Calculated properties

We ran rVV10 on ordered CrBr3.5Cl0.5 (space group Cm) and found that its computed bandgap energy is 0.00 eV.
We ran PBEsol on the zirconium titanium nickel silicide ZrTi2NiSi4 (space group Pm) and found that its computed bandgap energy is 0.00 eV.
When krypton (Kr) (space group Fm-3m) is calculated with SCAN0, the computed bandgap energy is 9.78 eV. Experiment gives Kr (solid, Fm-3m) a band gap of 11.6 eV (single crystal).
We ran WC on Lu4AsTe3 (space group Cmmm) (at 1.5 GPa) and found that its computed bandgap energy is 0.00 eV.
When CuAgAl2Te4 (space group P1) is calculated with vdW-DF3-opt1 (remark: doubtful: the gap is so narrow that the bands may be crossed or inverted), the computed bandgap energy is 0.04 eV.
When C2Cl3N (space group Cmc2_1) (at 3 GPa) is calculated with HSE06+D3, the computed bandgap energy is 5.74 eV.
We ran r²SCAN+SOC on the Ca-Pt-Au compound CaPt2Au4 (space group I4/mmm) (+2.4% strain applied along the [110] axis) and found that its computed bandgap energy is 0.00 eV.
We ran GAM on Sr2Cu2MgO2Se2 (space group I4/mmm) and found that its computed bandgap energy is 1.07 eV.
We ran r²SCAN0 on Ga4BPAs4 (space group Imm2) and found that its computed bandgap energy is 1.79 eV.
We ran vdW-DF-C09 on BaYAlO4 (space group Imma) (on the lattice of BaScAlO4) and found that its computed bandgap energy is 2.21 eV.
We ran HSE06 on Al2SbBi (space group R-3m) and found that its computed bandgap energy is 0.00 eV.
When the nickel zinc oxide Ni3ZnO7 (space group R-3) (ε_biax = +2% in the (0001) plane, all other strains zero) is calculated with OFR2, the computed bandgap energy is 0.90 eV.
We ran r2SCAN on CsKNa2Cd4P4 (space group I4mm) (on the lattice of CsKNa2Mg4P4) and found that its computed bandgap energy is 0.70 eV.
When Cs2PdF3Br (space group Amm2) ((001)-plane biaxial strain: -0.75%) is calculated with r2SCAN, the computed bandgap energy is 1.92 eV.
We ran HSE06 on SrMg4O5 (space group C2/m) (+4.5% biaxial strain in the (001) plane, other dimensions held) and found that its computed bandgap energy is 4.45 eV.
When Hf2NbSe2Te4 (space group P3m1) (+1.5% biaxial strain in the (0001) plane) is calculated with MN12-SX, the computed bandgap energy is 0.00 eV.